Computed values

CoNiGeSi [P21], +3.6% uniaxial strain along [010] / PBE / lattice parameter along the a axis: 4.519 Å / length of lattice vector b: 4.750 Å / c lattice constant: 4.521 Å / D_calc: 7.473 g/cm3 / average nearest-neighbor distance ⟨d_NN⟩: 2.352 Å / shortest Co–neighbor distance in the first coordination shell: 2.319 Å
monoclinic Ga1 Li2 O8 V3 [P2/c, no. 13] / PBE+U / ΔE_f: -2.45 eV atom⁻¹
cubic Fe1 In1 O3 [Pm3̄m, no. 221], lattice parameters set to LaFeO₃ values / PBEsol / density of states N(E) averaged over approximately E_F ± 0.2 eV: 0.460 states/eV per atom / DOS spin polarization near E_F: -49.18 % / highest spin magnetic moment among all atomic sites: 2.458 μB
trigonal Al1 Ga1 In2 N4 [P3m1, no. 156], uniaxial strain ∥ [112̄0]: -1.6% / GFN1-xTB (tight binding) / E_strained − E_unstrained: 1.213 meV per atom / axial stress under uniaxial loading (tensile positive): -1.636 GPa
hexagonal Mn4 Sc1 Ta1 [P6̄m2, no. 187] / PBEsol / lattice parameter along the a axis: 4.773 Å / c lattice constant: 7.868 Å / D_calc: 9.537 g/cm3 / average nearest-neighbor distance ⟨d_NN⟩: 2.493 Å / shortest Sc–neighbor distance in the first coordination shell: 2.799 Å / longest center-to-vertex distance in the Sc coordination polyhedron: 2.929 Å
CdMnTe2 [Cm], +3% uniaxial strain along [100] / PBE+U / magnetic moment: 0.00 μB per atom
tetragonal C2 Si1 Sn1 [P4̄m2, no. 115], uniaxial strain ∥ [100]: -1.6% / HSE06 / calculated smallest direct gap: 2.682 eV
Pt4Se7Te [Cm], -0.8% biaxial strain in the (001) plane / rev-vdW-DF2 / density of states N(E) averaged over approximately E_F ± 0.4 eV: 0.315 states/eV per atom / E_strained − E_unstrained: 0.956 meV per atom / mean biaxial stress (tension positive): -0.858 GPa